Computed values

Calculations on monoclinic (P21/c) ZrO2 with Ga on 3.12% of the cation sites, Sc on 3.12% of the cation sites and compensating vacancies on 1.56% of the O sites (stress-free, one quasi-random Zr30GaScO63 cell) with DFT-r2SCAN (remark: not checked against measurements) yield an energy relative to the polar Pca21 phase of -46.5 meV per formula unit.
Calculations on antipolar orthorhombic (Pbca) HfO2 with Y on 3.12% of the cation sites, Gd on 3.12% of the cation sites and compensating vacancies on 1.56% of the O sites (stress-free, one quasi-random Hf30YGdO63 cell) with DFT-r2SCAN (remark: not checked against measurements) yield an energy relative to the polar Pca21 phase of -10.9 meV per formula unit.
With DFT-PBEsol, we obtain for tetragonal Hf0.5Zr0.5O2 (P42/nmc) with cation sites 3.12% occupied by Si and O sites 1.56% vacant, uncompensated (stress-free, one quasi-random Zr16Hf15SiO63 cell) (remark: the same calculation in r2SCAN+rVV10 missed its lab check) an energy relative to the polar Pca21 phase of 15.2 meV per formula unit.
With DFT (LDA), we obtain for tetragonal ZrO2 (P42/nmc) with cation sites 3.12% occupied by Ge and O sites 3.12% vacant, uncompensated (stress-free, one quasi-random Zr31GeO62 cell) (remark: the same calculation in r2SCAN+rVV10 missed its lab check) an energy relative to the polar Pca21 phase of -14.1 meV per formula unit.